Calculated properties

| crystal | space group | theory | result |
|---|---|---|---|
| MgCuIn | P-62m | r2SCAN | calculated density 6.20 g/cm3; cohesive energy (E$_{coh}$) 2.77 eV atom⁻¹; D(E$_F$) 0.283 per eV per atom |
| silicon monotelluride | Cmc2$_1$ | r2SCAN+rVV10 | calculated density 4.51 g/cm3; cohesive energy (E$_{coh}$) 3.68 eV atom⁻¹ |